Simulation summary

Crystal & System & Functional & Remark & Harmonic normal-mode frequency [cm⁻¹] \\
\hline
α-cristobalite SiO2(101) with 4.9 single silanols per nm² & band of the Hf-O stretch of OH bonded to Hf (the lower in wavenumber of 2 such; one mode per cell) at the reacting site after the step O-HfCl2(OH)* + H2O → O-HfCl(OH)2* + HCl (earlier: HfCl4 binds at O-H and loses Cl as HCl, then H2O replaces the grafted group's Cl with OH, releasing HCl), 1.6 nm² cell & GGA-PBEsol & such values missed their lab check in r2SCAN+rVV10; the product may have lower forms & 552 \\